| formula | space group | system | theory | formation energy from the elements [eV per atom] | lab value |
|---|---|---|---|---|---|
| C3 Hf4 Pd1 | R3̄m | - | r2SCAN+rVV10 | -0.97 | - |
| ordered AgGa₀.₅Al₀.₅S₂ | I4̄ | - | r2SCAN meta-GGA | -0.77 | - |
| Hf2 O5 S2 Y2 | I4/mmm | - | r2SCAN meta-GGA | -3.39 | - |
| ordered Ga₀.₇₅Al₀.₂₅P | P4̄3m | - | r2SCAN meta-GGA | -0.57 | - |
| ordered Ba₀.₅Sr₀.₅NbO₃ | P4/mmm | - | r2SCAN meta-GGA | -3.10 | - |
| pyrochlore Sm₂Ti₂O₇ | - | - | DFT (PBEsol) | -3.37 | - |
| Cd2 Hg1 Te3 | Cc | - | r2SCAN meta-GGA | -0.45 | - |
| Ni3 Sn4 U3 | I4̄3d | - | r2SCAN meta-GGA | -0.36 | - |
| Al4 Mo2 Y1 | I4/mmm | - | r2SCAN meta-GGA | -0.42 | - |
| ordered Sn₀.₈₇₅Ge₀.₁₂₅O₂ | Immm | - | r2SCAN meta-GGA | -1.84 | - |
| orthorhombic Ba₂SiO₄ | - | - | r2SCAN+rVV10 | -3.33 | formation enthalpy -544.8 kcal/mol |
| Nd1 Pr1 Te1 | I4/mmm | - | r2SCAN+rVV10 | -1.16 | - |
| Ga2 S1 | P3̄m1 | - | r2SCAN+rVV10 | -0.27 | - |
| Mg4 Nb6 O19 | I23 | - | r2SCAN+rVV10 | -2.83 | - |
| Ba2 Ni1 O6 W1 | Fm3̄m | - | r2SCAN meta-GGA | -2.63 | - |
| In1 Pd5 Se2 | I4/mmm | - | r2SCAN+rVV10 | -0.42 | - |
| MgRh6As4 | P-6m2 | - | r2SCAN meta-GGA | -0.57 | - |
| Cu1 P1 Zr4 | P4/mcc | - | r2SCAN meta-GGA | -0.62 | - |
| Ba1 S1 Se2 | P2₁ | - | r2SCAN meta-GGA | -1.26 | - |
| ordered Cd₀.₅Zn₀.₅Se | P4̄m2 | - | r2SCAN meta-GGA | -0.79 | - |
| Nb2BC | Cmcm | - | r2SCAN meta-GGA | -0.73 | - |
| TiO2-II | Pbcn | - | r2SCAN meta-GGA | -3.33 | TiO2 (phase not stated): formation enthalpy -944.7 kJ/mol (298 K) |
| Au1 Na1 Se2 | P2₁/c | - | r2SCAN meta-GGA | -0.61 | - |
| FeB-type HfB | Pnma | - | DFT (PBEsol) | -0.78 | HfB (phase not stated): formation enthalpy -47 kcal/mol, or -1.02 eV/atom (298 K) |
| O6 Sb1 Tl1 W1 | Ima2 | - | r2SCAN+rVV10 | -1.87 | - |
| Ca2Zr3O8 | C2/m | - | r2SCAN meta-GGA | -3.57 | - |
| Mg2 Ru1 Si2 | Immm | - | r2SCAN meta-GGA | -0.32 | - |
| AgMgInSe3 | Cm | - | r2SCAN meta-GGA | -0.83 | - |
| LiPdAl2 | Fm-3m | - | r2SCAN meta-GGA | -0.64 | - |
| Cu2 Mg1 O4 | I4₁/amd | nonmagnetic calculation | r2SCAN+U | -1.23 | - |
| Ba1 Bi1 La1 | I4/mmm | - | r2SCAN meta-GGA | -0.96 | - |
| In1 Pt2 Y1 | P6₃/mmc | - | r2SCAN meta-GGA | -1.07 | - |